First-principles data

compound & space group & case & method & remark & result & measured \\
\hline
Ti3MoIn2 & Cmmm & - & r2SCAN & - & density 7.296 g/cm³; mean distance to the nearest neighbour 2.745 Å; lattice constant a 4.644 Å; lattice constant b 13.61 Å; lattice constant c 3.380 Å; mean distance from the In site to its 14 nearest neighbours 3.065 Å & - \\
Te$_{4}$As$_{3}$PS$_{2}$ & #8 & - & LDA & - & calculated band gap 0.41 eV & - \\
SeF$_{6}$ & #229 & under an applied pressure of 6 GPa & evGW0@r2SCAN & - & calculated smallest direct gap 10.63 eV & - \\
Mg$_{2}$Zr$_{3}$O$_{8}$ & #12 & - & r2SCAN & - & mean distance from the Mg site to its 6 nearest neighbours 2.291 Å & - \\
Ti3Mo5 & P4/mmm & +2.4% biaxial strain in the (110) plane & EAM (force field) & - & volume 16.6 Å³/atom & - \\
TiCoNiAl & P4/nmm & - & MVS & - & density of states within about 0.4 eV of the Fermi level 0.756 states/eV per atom & - \\
SrZn$_{5}$P$_{4}$ & #164 & - & PBEsol & - & calculated band gap 0.00 eV & - \\
IrPd$_{3}$Ge$_{4}$ & #6 & - & LDA & - & density of states within about 0.2 eV of the Fermi level 0.271 states/eV per atom & - \\
CuGeF4 & C2/c & at 6 GPa & PBEsol & - & largest spin moment on one atom 0.612 μB & - \\
W$_{3}$ReMn$_{8}$ & #156 & - & MACE-MPA-0 (machine-learned potential) & - & volume 12.4 Å³/atom & - \\
C$_{4}$H$_{6}$Cl$_{10}$Si$_{4}$ & #2 & under an applied pressure of 2 GPa & rVV10 & without LO-TO splitting & highest zone-center phonon 3004 cm-1 & - \\
Ti$_{7}$Mo$_{6}$ & #166 & - & PBEsol & - & density of states within about 0.4 eV of the Fermi level 1.070 states/eV per atom & - \\
V2TiZr2N5 & R3m & -0.75% uniaxial strain along [0001] & PET-OMat-S (machine-learned potential) & - & energy relative to the unstrained cell 0.568 meV/atom; uniaxial stress, positive in tension -2.292 GPa & - \\
ordered Sc$_{0.375}$Ga$_{0.125}$Al$_{0.5}$N & #8 & - & r2SCAN+rVV10 & - & electron effective mass 0.35 m_e & - \\
AgGaSe$_{2}$ & #84 & - & PET-OMat-S (machine-learned potential) & - & formation energy -0.41 eV/atom & AgGaSe2 (I-42d): formation enthalpy = -239.4 kJ/mol (298 K, EMF) \\
ordered Sn$_{0.2}$Ge$_{0.8}$S$_{0.4}$Te$_{0.6}$ & #8 & - & PBEsol & - & calculated band gap 0.27 eV & - \\
YScSe & #129 & - & r2SCAN & - & density 5.376 g/cm³; mean distance to the nearest neighbour 2.910 Å; lattice constant a 4.042 Å; lattice constant c 8.048 Å; mean distance from the Se site to its 9 nearest neighbours 2.950 Å & - \\
Cu4NpO5 & I4/m & - & ωB97X & - & magnetic moment 0.10 μB/atom & - \\
Y$_{2}$Cr$_{2}$CSi$_{2}$ & #12 & - & r2SCAN & - & formation energy -0.56 eV/atom & - \\
BaAu$_{2}$SiS$_{3}$Se & #1 & P1 chemical order, 50% hetero-pairs & r2SCAN & - & volume 25.5 Å³/atom & - \\
In$_{4}$Al$_{2}$NAs$_{5}$ & #156 & under an applied pressure of 3 GPa & HSE06 & - & calculated band gap 0.00 eV & - \\
In3O & R-3c & - & r2SCAN & - & volume 20.4 Å³/atom & - \\
Ag$_{6}$ZnGa & #123 & - & PBEsol & - & density of states within about 0.2 eV of the Fermi level 0.314 states/eV per atom; shear modulus (Hill average) 26.48 GPa; Young's modulus (Hill average) 73.74 GPa; elastic constant C11 131.4 GPa; elastic constant C12 101.7 GPa; elastic constant C13 109.1 GPa & - \\
TiZnPb$_{2}$ & #123 & - & r2SCAN & - & elastic constant C33 125.0 GPa; elastic constant C44 13.72 GPa; Poisson's ratio (Hill average) 0.383; longitudinal speed of sound in a polycrystal 3.059 km/s; transverse speed of sound in a polycrystal 1.331 km/s; elastic Debye temperature 159.9 K & - \\